Calculated properties

| Compound | System | Method | Remark | Result |
|---|---|---|---|---|
| In–Ta pair (neutral atoms, isolated) | pair energy minus the sum of the isolated-atom energies, lowest state found | scalar-relativistic PBE0 | not checked against measurements; lacks spin-orbit coupling, which matters here | interaction energy at a separation of 1.1 Å 172.7 eV; interaction energy at a separation of 1.2 Å 113.4 eV; interaction energy at a separation of 1.3 Å 75.09 eV; interaction energy at a separation of 1.4 Å 49.99 eV; interaction energy at a separation of 1.5 Å 33.43 eV; interaction energy at a separation of 1.6 Å 22.39 eV |
| an isolated pair of neutral K and Ni atoms | lowest electronic state found, relative to the separate atoms | scalar-relativistic PBE0 | not checked against measurements | interaction energy at a separation of 0.2 Å 9991.8 eV; interaction energy at a separation of 0.25 Å 6191.0 eV; interaction energy at a separation of 0.3 Å 3978.5 eV; interaction energy at a separation of 0.35 Å 2667.3 eV; interaction energy at a separation of 0.4 Å 1868.5 eV; interaction energy at a separation of 0.45 Å 1361.2 eV |
| H–Zn pair (neutral atoms, isolated) | pair energy minus the sum of the isolated-atom energies, lowest state found | scalar-relativistic Hartree-Fock | not checked against measurements | interaction energy at a separation of 0.6 Å 36.47 eV; interaction energy at a separation of 0.7 Å 22.04 eV; interaction energy at a separation of 0.8 Å 13.42 eV; interaction energy at a separation of 0.9 Å 7.998 eV; interaction energy at a separation of 1 Å 4.511 eV; interaction energy at a separation of 1.1 Å 2.274 eV |
| Ru–I pair (neutral atoms, isolated) | pair energy minus the sum of the isolated-atom energies, lowest state found | scalar-relativistic PBE0 | not checked against measurements | interaction energy at a separation of 0.35 Å 8833.5 eV; interaction energy at a separation of 0.4 Å 6094.4 eV; interaction energy at a separation of 0.45 Å 4402.8 eV; interaction energy at a separation of 0.5 Å 3276.9 eV; interaction energy at a separation of 0.6 Å 1871.0 eV; interaction energy at a separation of 0.7 Å 1079.0 eV |
| Si–Hg pair (neutral atoms, isolated) | pair energy minus the sum of the isolated-atom energies, lowest state found | scalar-relativistic MP2 | not checked against measurements | interaction energy at a separation of 1.8 Å 3.544 eV; interaction energy at a separation of 2 Å 0.946 eV; interaction energy at a separation of 2.2 Å -0.138 eV; interaction energy at a separation of 2.4 Å -0.480 eV |
| C–Br pair (neutral atoms, isolated) | pair energy minus the sum of the isolated-atom energies, lowest state found | scalar-relativistic Hartree-Fock | not checked against measurements | interaction energy at a separation of 0.125 Å 9940.1 eV; interaction energy at a separation of 0.15 Å 7161.1 eV; interaction energy at a separation of 0.2 Å 4102.2 eV; interaction energy at a separation of 0.25 Å 2616.4 eV; interaction energy at a separation of 0.3 Å 1797.3 eV; interaction energy at a separation of 0.35 Å 1250.0 eV |
| Al–Sc pair (neutral atoms, isolated) | pair energy minus the sum of the isolated-atom energies, lowest state found | scalar-relativistic Hartree-Fock | not checked against measurements | interaction energy at a separation of 1.6 Å 9.197 eV; interaction energy at a separation of 1.8 Å 4.830 eV; interaction energy at a separation of 2 Å 2.319 eV; interaction energy at a separation of 2.2 Å 0.969 eV; interaction energy at a separation of 2.4 Å 0.315 eV |
| Cu–As pair (neutral atoms, isolated) | pair energy minus the sum of the isolated-atom energies, lowest state found | scalar-relativistic MP2 | not checked against measurements | interaction energy at a separation of 0.25 Å 9804.8 eV; interaction energy at a separation of 0.7 Å 482.9 eV; interaction energy at a separation of 0.8 Å 287.6 eV; interaction energy at a separation of 0.9 Å 166.9 eV; interaction energy at a separation of 1 Å 98.32 eV; interaction energy at a separation of 1.1 Å 59.35 eV |
| Br–I pair (neutral atoms, isolated) | pair energy minus the sum of the isolated-atom energies, lowest state found | scalar-relativistic Hartree-Fock | not checked against measurements | interaction energy at a separation of 0.7 Å 936.8 eV; interaction energy at a separation of 0.8 Å 571.5 eV; interaction energy at a separation of 0.9 Å 357.4 eV; interaction energy at a separation of 1 Å 232.7 eV; interaction energy at a separation of 1.1 Å 156.4 eV; interaction energy at a separation of 1.2 Å 106.9 eV |
| an isolated pair of neutral H and Se atoms | lowest electronic state found, relative to the separate atoms | scalar-relativistic r²SCAN | not checked against measurements | interaction energy at a separation of 0.05 Å 6614.8 eV; interaction energy at a separation of 0.07 Å 4147.8 eV; interaction energy at a separation of 0.1 Å 2435.9 eV; interaction energy at a separation of 0.125 Å 1702.1 eV; interaction energy at a separation of 0.15 Å 1241.7 eV; interaction energy at a separation of 0.2 Å 712.4 eV |
| V–Cr pair (neutral atoms, isolated) | pair energy minus the sum of the isolated-atom energies, lowest state found | scalar-relativistic r²SCAN | not checked against measurements | interaction energy at a separation of 0.5 Å 1028.5 eV; interaction energy at a separation of 0.6 Å 526.5 eV; interaction energy at a separation of 0.7 Å 277.3 eV |
| Co–I pair (neutral atoms, isolated) | pair energy minus the sum of the isolated-atom energies, lowest state found | scalar-relativistic LDA | not checked against measurements | interaction energy at a separation of 1.3 Å 36.99 eV; interaction energy at a separation of 1.4 Å 22.19 eV; interaction energy at a separation of 1.5 Å 12.64 eV; interaction energy at a separation of 1.6 Å 6.428 eV; interaction energy at a separation of 1.8 Å -0.184 eV; interaction energy at a separation of 2 Å -2.868 eV |